{"formula": "one Ir atom on free-standing monolayer 1H-WS2 with O in place of one S of the upper face", "case": "where it lands from above, in a periodic sheet of 81 atoms", "xc": "r²SCAN+rVV10", "HOMO energy relative to the vacuum level on the atom's side [eV]": -5.33, "LUMO level, with the atom-side vacuum level as zero [eV]": -4.76}
{"formula": "two-atom system of uncharged Mn and Sr in free space", "case": "lowest electronic state found, head-on collision, vs. center-of-mass energy", "xc": "scalar-relativistic ωB97M-V", "remark": "not checked against measurements", "closest-approach distance at 1 eV [Å]": 2.831, "closest-approach distance at 3 eV [Å]": 2.087, "closest-approach distance at 10 eV [Å]": 1.583, "closest-approach distance at 30 eV [Å]": 1.302, "closest-approach distance at 100 eV [Å]": 1.029, "closest-approach distance at 300 eV [Å]": 0.805}
{"formula": "Al", "sg": "Fm-3m, cubic", "case": "F–vacancy complex, F coordinated by 3 Al, vacancy formation energy included, F referenced to gas-phase F2", "xc": "r²SCAN+rVV10 on rescaled r²SCAN geometries", "remark": "not checked against measurements", "solution energy without ZPE correction [eV]": -2.48, "energy of solution corrected for zero-point vibrations using r2SCAN frequencies [eV]": -2.47}
{"formula": "BH2OCH(CH2N(CH3)2)(CH3) adsorbed on Ni(111)", "xc": "rev-vdW-DF2", "C–C bond distance in the adsorbate [Å]": 1.52, "C–N bond length in the adsorbate [Å]": 1.49}
{"formula": "substitutional Zn at the Al site 5.5 Å below the Al-terminated γ-TiAl(110) surface", "case": "4-atom cell indexing", "xc": "r²SCAN+rVV10 on rescaled rev-vdW-DF2 geometries", "remark": "the same calculation in rev-vdW-DF2 missed its lab check on pure metals; the slab may have a lower magnetic state", "E_sub (Zn replacing Al, solid Zn and Al as references) [eV]": 0.45}
{"formula": "bare (110)-oriented tungsten surface", "case": "C atom (in C2H5O; bonded to 2 H, O and C) of reacted Si(OEt)4 (split into C6H15O3Si (on W) and C2H5O (on W)), areal coverage of 0.88 per square nanometer", "xc": "RPBE ΔSCF on r²SCAN+rVV10 geometries", "remark": "not checked against measurements; other products may be lower", "core-level C 1s binding-energy shift (relative to C bonded to 2 H, O and C in gaseous Si(OEt)4, after adding the adsorbate-free surface's work function) [eV]": -0.88}
{"formula": "Cl substituting for Si at the coincidence interface of C54 TiSi2(001) with Si-terminated 3C-SiC(111)", "case": "substituting on the most compressed Si site, one solute atom per 0.59 nm², matched at 3:7 surface cells, rotated by 10.7°, SiC strained by 1.6% and 1%, with a the shortest axis and c the longest", "xc": "r2SCAN", "remark": "not checked against measurements; an idealized interface, with no sites tried inside the SiC", "ΔE_seg from a substitutional site in bulk TiSi2 (negative = attractive) [eV]": -0.35}
{"formula": "Ni substituting for Al at the Σ3 (112)[1-10] symmetric tilt grain boundary in RuAl with the CsCl structure", "case": "area per solute atom of 0.87 nm²", "xc": "r2SCAN", "remark": "not checked against measurements; a lower, rearranged form isn't counted; the host has moments that may be an artifact", "solute segregation energy to the energetically preferred site from a substitutional site in bulk RuAl (negative if bound) [eV]": -0.23}
{"formula": "LuSi", "sg": "Cmcm, orthorhombic", "case": "Lu_i", "xc": "r²SCAN + transition-state theory with r²SCAN vibrations", "remark": "this method missed its lab check on diffusion in compounds; its lowest form is Lu on Si's site plus Si interstitial", "log10(D_defect,b / cm² s⁻¹) at 300 °C": -15.3}
{"formula": "aqueous cleavage of the Si-N bond of Si(OH)2-NH in the ring Si(OH)2NH(SiH2NH)3 (a cluster model of silicon nitride) by F⁻", "case": "explicit solvation by 3 further H2O, 1 mol dm⁻³ etchant, by an associative mechanism", "xc": "ωB97M-V/C-PCM//B3LYP-D4", "remark": "this method missed its lab check; ωB97M-V's Si-N barriers are far below those from measured etch rates", "ΔG‡ at 25 °C (maximum rise in G from the reactants or any prior minimum) [kJ/mol]": 70.9, "log₁₀(k_TST/s⁻¹) per bond (25 °C, [etchant] = 1 M)": 0.4}
{"formula": "α-cristobalite SiO2(101) with 4.9 single silanols per nm²", "case": "reaction O-SiH2(NEt2)* + H2O + H2O → O-SiH2(OH)* + HNEt2 + H2O (co-reactant's ligand exchange; following O-H* + SiH2(NEt2)2 → O-SiH2(NEt2)* + HNEt2; the grafted Si is bonded to one O of the surface), 1.63 nm² cell", "xc": "ωB97M-V//r²SCAN+rVV10", "remark": "r2SCAN+rVV10 missed its lab check on barriers; a higher saddle may lie on the way", "ΔE‡ (from the adsorbed state) [eV]": 1.09, "ΔETS with reactants at infinite separation as reference [eV]": 0.06, "barrier for the back reaction out of an intermediate [eV]": 1.20}
{"formula": "alpha-Al2O3", "sg": "R-3c, rhombohedral", "case": "Ru_i, N↑ − N↓ equivalent to 2 μB at q = +4 and 1 μB at q = +3", "xc": "HISS", "remark": "the same atoms are lower as another defect; it has rearranged away from the named sites; an unsure charge correction; such barriers missed their lab check, and real ones can be far lower", "hole capture barrier Eb (classical, CCD, initial charge state q = +3) [eV]": 0.02, "nonradiative hole capture barrier in the Marcus approximation, charge state +3 before capture [eV]": 0.01}